First-principles data

[GGA-PBEsol] HfPt3Se8, 2D form: CBM depth below vacuum = 4.61 eV